compound	symmetry	case	theory	magnetic moment per atom [Bohr magnetons per atom]
Rh2CoBi	I4/mmm	spins up-up-down	PBEsol+SOC	0.17